First-principles data

We ran DFT (r2SCAN) on TiNb5Ru10B4 in P4/m and found that its shear modulus is 158 GPa, its Young's modulus is 399 GPa, its Poisson ratio is 0.27, its density is 9.92 g/cm³, its hydrostatic bulk modulus is 284 GPa and its universal anisotropy index is 0.03. We ran r2SCAN+U on Zn2FeIrO6 in P21/c and found that its elastic constant (C46) is 3.0 GPa. When LiPbF3 in No. 161 is calculated with DFT (r2SCAN), the mean Bader charge (Li) is 0.91 e, the mean Bader charge (Pb) is 1.60 e and the mean Bader charge (F) is -0.84 e. We ran DFT (r2SCAN) on Zr6C2O3N in No. 12 and found that its elastic constant (C11) is 369 GPa, its elastic constant (C12) is 133 GPa, its elastic constant (C13) is 150 GPa, its elastic constant (C22) is 369 GPa, its elastic constant (C23) is 151 GPa and its elastic constant (C33) is 319 GPa. We ran DFT (r2SCAN) on Mg2Pd8Ga in C2/m and found that its unscreened plasma energy of free electrons is 4.26 eV, its least unscreened plasma energy over polarisations is 3.35 eV, its plasmonic quality −ε1/ε2 at 633 nm is 0.40, its sunlight absorbed by an opaque piece is 36 %, its daylight through a 10 nm film is 26 % and its width of hyperbolic range is 0.00 eV. When K2Zn3SiAs4 in No. 21 is calculated with DFT (r2SCAN), the electrons per atom (filled shells, K 3p) is 6.0, the band centre from the valence band top (filled shells, K 3p) is -14.67 eV, the electrons per atom (filled shells, Zn 3d) is 10, the band centre from the valence band top (filled shells, Zn 3d) is -7.22 eV, the electrons per atom (filled shells, Si 3p) is 2.5 and the electrons per atom (filled shells, As 4s) is 1.8. We ran DFT (r2SCAN) on TaNb2Mn in No. 123 and found that its width of hyperbolic range is 0.00 eV and its mean interband ε2 from 800 to 2500 nm is 53. We ran r2SCAN+U+rVV10 on C10H18MnN4O10 in C2/m and found that its electrons per atom (filled shells, C 2p) is 2.3, its band centre from the valence band top (filled shells, C 2p) is -5.97 eV, its electrons per atom (filled shells, O 2p) is 4.9 and its band centre from the valence band top (filled shells, O 2p) is -4.85 eV.